Simulation summary

crystal; symmetry; system; theory; remark; result
pyrite-type PtAs2; -; -; PBEsol; -; "Voigt–Reuss–Hill shear modulus 92.21 GPa; E_VRH 231.2 GPa; C11 326.3 GPa; C12 71.82 GPa; C44 74.17 GPa"
Hf2ZrVN4; No. 65; using the Hf2ZrNbN4 cell parameters; PBEsol; -; net magnetic moment μ 0.14 Bohr magnetons per atom
rutile-type IrO2; -; uniaxial strain ε = -3% along [001]; PBEsol; -; average strain perpendicular to the loading direction 1.150 %
BiCl3; -; sheet, -0.8% uniaxial strain in its plane, at right angles to a shortest lattice vector; PBE; -; ionization energy 7.78 eV
Zr4HfO10; Immm; at 12 GPa; r2SCAN; -; effective mass of electrons 0.84 m_e
Ti4CN3; No. 47; (010) in-plane biaxial strain of -1%; LDA; -; "maximum distance from C to its first-shell neighbors 2.104 Å; perpendicular strain ε_⊥ along the (010) normal 0.496 %"
PdCo3; No. 166; -; EAM (force field); -; bulk modulus K 177 GPa
Nb3Co2NiSi3; No. 156; -; PBEsol; -; calculated E_gap 0.00 eV
ordered Hf0.5Ti0.5Se2; No. 14; P = 6 GPa; MACE-MPA-0 (machine-learned potential); -; atomic volume 21.7 Å3/atom
InSb3Se3Te3; Cm; on the lattice of BiSb3Se3Te3; PBE+D3(BJ); -; calculated E_gap 0.00 eV
HgSnS2; No. 123; -; PBEsol; -; "DOS within ~0.2 eV of E_F 0.233 states/eV per atom; average v_F 8.273 10⁵ m/s"
Hf4NbTa5Si6; No. 143; -; PET-OMAD-S (machine-learned potential); -; formation enthalpy -0.69 eV/atom
AgAlSSe; No. 160; (0001)-plane biaxial strain: +3%, cell clamped out of plane; PBE; without LO-TO splitting; highest-frequency Γ mode without LO–TO splitting 486 cm-1
KLaHf2O6; No. 123; -; PBE; doubtful; directional harmonic mean hole mass ⟨1/m_h*⟩⁻¹ 1.570 m_e
Ti6AlSiC4; No. 187; -; LDA; -; DOS within ~0.4 eV of E_F 0.301 states/eV per atom
WMo2N3; No. 187; -; PET-MAD-S 1.6 (machine-learned potential); -; atomic volume 10.0 Å3/atom